Calculated properties

CdSbSnBr (Pmmn), under uniaxial strain of -0.75% in the [010] direction
functional: SevenNet-l3i5 (machine-learned potential)
strain-induced change in total energy: 0.121 meV per atom
σ_uniaxial (tensile > 0): -0.176 GPa

GaAlSbBi (P3m1), +0.75% biaxial strain parallel to (0001)
functional: WC
strain-induced change in total energy: 1.024 meV per atom
mean in-plane stress (negative in compression): 0.789 GPa

Ti4NbN5 (R-3m), +1.6% strain along [0001], no Poisson relaxation
functional: PET-OMat-S (machine-learned potential)
strain-induced change in total energy: 3.410 meV per atom
σ_uniaxial (tensile > 0): 6.818 GPa

In3GaAl2Sb6 (P3m1), -1.5% biaxial strain in the (11-20) plane, other dimensions held
functional: PET-OMat-S (machine-learned potential)
strain-induced change in total energy: 4.779 meV per atom
mean in-plane stress (negative in compression): -1.577 GPa

As2S3, sheet, -1% uniaxial strain in its plane, at right angles to a shortest lattice vector
functional: PET-MAD-S 1.6 (machine-learned potential)
strain-induced change in total energy: 0.147 meV per atom
uniaxial stress as force per unit width (positive for tension): -0.098 N/m

TiWAs2 (Imm2), -0.5% biaxial strain parallel to (010)
functional: PBEsol
strain-induced change in total energy: 0.693 meV per atom
mean in-plane stress (negative in compression): -1.280 GPa

NbW2MoSe8 (Pmm2), +2% uniaxial strain along [001]
functional: rev-vdW-DF2
strain-induced change in total energy: 4.058 meV per atom
σ_uniaxial (tensile > 0): 3.083 GPa

sinoite (Si2N2O), -3% biaxial strain parallel to (001)
functional: PBE
strain-induced change in total energy: 17.49 meV per atom
mean in-plane stress (negative in compression): -7.796 GPa